DFT results

Calculations on the hafnium vanadium carbide HfV4C3 (space group P63/mmc, hexagonal) (at a pressure of 7.5 GPa) with SCAN yield a D(E) averaged from about 0.4 eV below to about 0.4 eV above EF of 0.634 states/eV per atom.
With PBEsol, we obtain for the zirconium tungsten germanide ZrWGe2 (space group Pmmn, orthorhombic) a D(E) averaged from about 0.4 eV below to about 0.4 eV above EF of 0.518 states/eV per atom.
Calculations on intermetallic FePt3Ni2 (space group P2/m, monoclinic) (+0.8% isotropic strain within the (001) plane) with PBEsol yield a D(E) averaged from about 0.4 eV below to about 0.4 eV above EF of 1.230 states/eV per atom, a DOS spin polarization near EF of -32.44 %, a maximum local spin moment of 2.927 Bohr magnetons, a strain-induced change in total energy of 2.194 meV/atom and an average in-plane stress (tensile positive) of 3.521 GPa.
Calculations on Mo3VSe4Te4 (space group Cm, monoclinic) (ε_[100] = +1%, uniaxial) with vdW-DF-C09 yield a D(E) averaged from about 0.4 eV below to about 0.4 eV above EF of 0.465 states/eV per atom.
Calculations on W4Hf3Si5 (space group Cm) with PBE yield a D(E) averaged from about 0.4 eV below to about 0.4 eV above EF of 0.503 states/eV per atom.
With LDA, we obtain for Ni3GeSi2 (space group Pm, monoclinic) a D(E) averaged from about 0.4 eV below to about 0.4 eV above EF of 0.314 states/eV per atom.
Calculations on intermetallic AuCuSn2 (space group P3m1, trigonal) with r2SCAN yield a D(E) averaged from about 0.4 eV below to about 0.4 eV above EF of 0.315 states/eV per atom.
Calculations on the tantalum niobium carbide TaNb5C6 (space group P-6, hexagonal) (+2% isotropic strain within the (0001) plane) with r2SCAN yield a D(E) averaged from about 0.4 eV below to about 0.4 eV above EF of 0.490 states/eV per atom, a strain-induced change in total energy of 10.43 meV/atom and an average in-plane stress (tensile positive) of 7.045 GPa.